Calculated properties

Calculations on a nearest-neighbor C$_{Si}$–Pt$_{Si}$ pair in c-Si (charge -1, spin 1/2, about Cs symmetry, nucleus: Si with 4 Si at 2.35 to 2.37 Å, 6.02 Å from the atom with the most spin, mean of 2 alike) with HSE06 hybrid DFT (remark: the isotropic part lacks core polarization) yield a ²⁹Si A-tensor principal component of least magnitude of -27.0 MHz, an intermediate-magnitude principal value of the ²⁹Si hyperfine tensor of -27.6 MHz and a silicon-29 hyperfine interaction along the principal axis of strongest coupling of -38.3 MHz.
Calculations on the Y$_{Si}$ defect in β-Si$_{3}$N$_{4}$ (charge +1, spin 1, about Cs symmetry, nucleus: Si with 4 N at 1.69 to 1.78 Å, 1.78 Å from the atom with the most spin) with HSE06 hybrid DFT (remark: the isotropic part lacks core polarization) yield a ²⁹Si A-tensor principal component of least magnitude of 15.5 MHz, an intermediate-magnitude principal value of the ²⁹Si hyperfine tensor of 18.6 MHz and a silicon-29 hyperfine interaction along the principal axis of strongest coupling of 18.9 MHz.
With HSE06 hybrid DFT, we obtain for the Si$_{i}$ defect in 4H-SiC (4H polytype, charge -1, spin 1/2, about C1 symmetry, nucleus: Si with 4 C at 1.88 to 1.92 Å, 2.91 Å from the atom with the most spin) (remark: this charge is never the stable one; the isotropic part lacks core polarization) a ²⁹Si A-tensor principal component of least magnitude of -2.01 MHz, an intermediate-magnitude principal value of the ²⁹Si hyperfine tensor of -2.27 MHz and a silicon-29 hyperfine interaction along the principal axis of strongest coupling of -5.83 MHz.
With HSE06 hybrid DFT, we obtain for the Fe$_{Si}$ defect in low quartz (SiO$_{2}$) (charge +1, spin 3/2, about C2 symmetry, nucleus: Si with 4 O at 1.60 to 1.69 Å, 3.13 Å from the atom with the most spin, mean of 2 alike) (remark: the isotropic part lacks core polarization) a ²⁹Si A-tensor principal component of least magnitude of -5.47 MHz, an intermediate-magnitude principal value of the ²⁹Si hyperfine tensor of -5.60 MHz and a silicon-29 hyperfine interaction along the principal axis of strongest coupling of -8.17 MHz.